Calculated properties

AgAl (I41/amd), on the lattice of AgIn; r2SCAN (remark: doubtful); mean Fermi velocity: 10.34 10⁵ m/s
LaMg2Sr (P4/mmm, No. 123); LDA (remark: doubtful); mean Fermi velocity: 2.776 10⁵ m/s
NiMn3 (Pm-3m, No. 221); r2SCAN (remark: doubtful); mean Fermi velocity: 2.941 10⁵ m/s
TiHf2Ga (P4/mmm), on the lattice of TiNb2Ga; r2SCAN-L (remark: doubtful); mean Fermi velocity: 2.276 10⁵ m/s
NbPdGe (P-6m2); HSE06 (remark: doubtful); mean Fermi velocity: 3.994 10⁵ m/s
InZrLu2 (P4/mmm, No. 123), at the lattice parameters of Sc2ZrIn; r2SCAN (remark: doubtful); mean Fermi velocity: 3.746 10⁵ m/s
CuAg3 (Pm-3m); WC (remark: doubtful); mean Fermi velocity: 10.14 10⁵ m/s
SnCdS2 (P3m1), on the lattice of SnHgS2; rSCAN (remark: doubtful); mean Fermi velocity: 3.722 10⁵ m/s